HSE06+D3 run on SnPtS2Se2 [C2/m] finished: mean spacing of the layers = 5.796 Å
r2SCAN+D4 run on Mg2CdZn3S6 [Cm], neutral point defect V(Zn) (site 1 of 3), simulation box of 48 atoms (remark: doubtful: the moment doesn't fit the electron count, so bands are partly filled on this k-mesh) finished: net spin moment of the cell = 1.747 μB, largest spin moment on one atom = 0.264 μB
HSE run on TiCuAl2 [R-3m], (11-20) surface, 4.2 Å film finished: density of states within about 0.2 eV of the Fermi level = 0.487 states/eV per atom
GGA-PBEsol run on SnSi6C [Cm], (010) surface, 5.5 Å thick film (remark: doubtful: the gap is so narrow that the bands may be crossed or inverted) finished: computed band gap = 0.13 eV